HgGa2O4 (space group Fd-3m) by HSE06 with spin-orbit coupling where it matters, over all directions → electron effective mass m* 0.22 mₑ
Tl2Ge2O7 (space group Imma) by HSE06 with spin-orbit coupling where it matters → electron effective mass m* 0.18 mₑ